## monoclinic Li<sub>5</sub>TaO<sub>5</sub> (space group C2/m, #12)
HSE06 hybrid DFT results
theoretical band gap: 5.41 eV

## hexagonal NaSrAs (space group P-62m, #189)
HSE06 hybrid DFT results
theoretical band gap: 1.61 eV

## MgAs2O6 (space group P-31m)
HSE06 hybrid DFT results
theoretical band gap: 5.29 eV

## tetragonal Au<sub>4</sub>SiO<sub>4</sub> (space group P4<sub>2</sub>/n, #86)
r2SCAN meta-GGA results
theoretical band gap: 0.95 eV